- tetragonal SrAg$_2$Te$_2$ [I4/mmm, No. 139], (1 0 0) surface plane, 4.2 Å film: HISS ionization energy 4.38 eV
- Ti2NbSi6 [C222], (001) surface, 13.1 Å film: r2SCAN work function 3.81 eV